Calculated properties

With DFT-r2SCAN, we obtain for As3Ba5 (space group P63/mcm) ((0001)-plane biaxial strain: +4.5%, cell clamped out of plane) a density of states within about 0.4 eV of the Fermi level of 0.392 states/eV per atom and a mean in-plane stress, positive in tension of 3.412 GPa.
With DFT (LDA), we obtain for Al2As3In4N3 (space group P3m1) a density of states within about 0.4 eV of the Fermi level of 0.149 states/eV per atom.
Calculations on AgBaCoNaO8V2 (space group P3m1) with rMS-RPBEl yield a density of states within about 0.4 eV of the Fermi level of 0.183 states/eV per atom, a spin polarisation near the Fermi level of -99.98 % and a largest spin moment on one atom of 2.622 μB.
Calculations on Se4W3 (space group P63/m) with DFT-PBEsol (remark: doubtful: the average over energy may be far from the value at the Fermi level itself, and can even change the other way) yield a density of states within about 0.4 eV of the Fermi level of 0.545 states/eV per atom.
With vdW-DF3-opt2, we obtain for Nb12O29 (space group C2/m) a density of states within about 0.4 eV of the Fermi level of 0.177 states/eV per atom.
Calculations on AsAu5Ni (space group P4/mmm) with optB88-vdW yield a density of states within about 0.4 eV of the Fermi level of 0.692 states/eV per atom.
Calculations on ZrPt2In (space group Pm-3m) with r2SCAN+SOC yield a density of states within about 0.4 eV of the Fermi level of 0.414 states/eV per atom.
With DFT-r2SCAN, we obtain for Cr5NiTe8 (space group P2/m) a density of states within about 0.4 eV of the Fermi level of 0.394 states/eV per atom, a spin polarisation near the Fermi level of 20.27 % and a largest spin moment on one atom of 3.733 μB.
Calculations on Co8In3Mn4Zn (space group Pm-3m) ((110)-plane biaxial strain: -1%) with DFT-PBEsol yield a density of states within about 0.4 eV of the Fermi level of 0.989 states/eV per atom, a spin polarisation near the Fermi level of 27.71 %, a largest spin moment on one atom of 3.141 μB, an energy relative to the unstrained cell of 2.773 meV/atom and a mean in-plane stress, positive in tension of -3.791 GPa.
Calculations on AlNbRu (space group Amm2) with DFT (LDA) yield a density of states within about 0.4 eV of the Fermi level of 0.913 states/eV per atom.
Calculations on Gd4PSnTe2 (space group Cmmm) (ordering with P2/m symmetry, 62% of pairs unlike) with DFT-HSE06 yield a density of states within about 0.4 eV of the Fermi level of 0.306 states/eV per atom, a spin polarisation near the Fermi level of 16.03 % and a largest spin moment on one atom of 7.113 μB.
With DFT-r2SCAN, we obtain for Ga6NSb5 (space group P3m1) a density of states within about 0.4 eV of the Fermi level of 0.121 states/eV per atom.
Calculations on MoO4Pd (space group P2/c) with mTASK yield a density of states within about 0.4 eV of the Fermi level of 0.386 states/eV per atom.
With vdW-DF-cx, we obtain for S4Se4Sn3W (space group Pm) a density of states within about 0.4 eV of the Fermi level of 0.228 states/eV per atom.
Calculations on Mg2O8V3 (space group C2/m) ((001)-plane biaxial strain: +1.5%) with DFT-PBEsol yield a density of states within about 0.4 eV of the Fermi level of 0.342 states/eV per atom, a spin polarisation near the Fermi level of 49.31 %, a largest spin moment on one atom of 0.830 μB, an energy relative to the unstrained cell of 2.572 meV/atom and a mean in-plane stress, positive in tension of 3.120 GPa.
Calculations on C20H16Br4FeS8Se8 (space group P-1) with r2SCAN+D3(BJ) yield a density of states within about 0.4 eV of the Fermi level of 0.111 states/eV per atom, a spin polarisation near the Fermi level of -38.20 % and a largest spin moment on one atom of 3.804 μB.
Calculations on Sr2YScPd4Zn4 (space group C2/m) with DFT-r2SCAN yield a density of states within about 0.4 eV of the Fermi level of 0.578 states/eV per atom.
Calculations on CeIr3 (space group R-3m) (+0.8% axial strain in the [11-20] direction) with DFT-PBEsol yield a density of states within about 0.4 eV of the Fermi level of 1.510 states/eV per atom, an energy relative to the unstrained cell of 0.461 meV/atom and a uniaxial stress, positive in tension of 0.722 GPa.
With DFT-HSE06, we obtain for MoNbSe8Ti2 (space group Cm) ((100)-plane biaxial strain: +1.5%, cell clamped out of plane) a density of states within about 0.4 eV of the Fermi level of 0.177 states/eV per atom, a spin polarisation near the Fermi level of 9.79 % and a largest spin moment on one atom of 0.523 μB.
With DFT-r2SCAN, we obtain for Au2InSb (space group P-1) a density of states within about 0.4 eV of the Fermi level of 0.390 states/eV per atom and an energy relative to the Pm order of 0.391 meV/atom.
Calculations on ordered Ge1.25Si1.75C (space group Pm) (under an applied pressure of 10 GPa) with rev-vdW-DF2 yield a density of states within about 0.4 eV of the Fermi level of 0.106 states/eV per atom.
Calculations on Co2CuFeGe8La4 (space group Cm) ((001)-plane biaxial strain: -4.5%) with MS-B86bl yield a density of states within about 0.4 eV of the Fermi level of 0.499 states/eV per atom.
With DFT-PBEsol, we obtain for Pb7HgSe7Te (space group P3m1) a density of states within about 0.4 eV of the Fermi level of 0.144 states/eV per atom.
Calculations on Co4Fe11MnNi2Pd2 (space group I4mm) with DFT-PBEsol yield a density of states within about 0.4 eV of the Fermi level of 0.998 states/eV per atom, a spin polarisation near the Fermi level of -32.66 % and a largest spin moment on one atom of 2.913 μB.